First-principles data

Task: estimate the rVV10 result for Ta4Sn4TeSe3 (I4mm) (ε_biax = -1% in the (001) plane).
Answer: volume 24.0 Å³ per atom

Task: estimate the rev-vdW-DF2 result for the Au-Cu-Sn compound Au3CuSn3 (R-3).
Answer: density of states within about 0.4 eV of the Fermi level 0.349 states/eV per atom

Q: What does MACE-MPA-0 (machine-learned potential) give for the Y-Hf-Zr-Cu compound YHfZr6Cu4 (I4mm)?
A: The energy of formation is -0.11 eV per atom.

Q: What does LDA give for the scandium fluoride ScF3 (Pm-3m) (uniaxial strain ε = -1% along [110])?
A: The energy relative to the unstrained cell is 0.442 meV/atom and the uniaxial stress, positive in tension is -0.632 GPa.

Task: estimate the WC result for Cd2MgSe2Te (P3m1).
Answer: computed smallest direct gap 0.738 eV

Task: estimate the r2SCAN result for TaVW6 (Cmmm).
Answer: density 17.56 g/cm³, mean distance to the nearest neighbour 2.723 Å, lattice constant a 6.322 Å, lattice constant b 8.942 Å, lattice constant c 4.466 Å and mean distance from the V site to its 8 nearest neighbours 2.727 Å

Task: estimate the r2SCAN result for the Pt-Co-Ni compound PtCo4Ni3 (Pmm2).
Answer: net moment 1.25 μB per atom

Task: estimate the r2SCAN result for the magnesium zinc oxide Mg4Zn3O7 (R-3m) (ε_biax = -3% in the (0001) plane, all other strains zero).
Answer: computed smallest direct gap 3.397 eV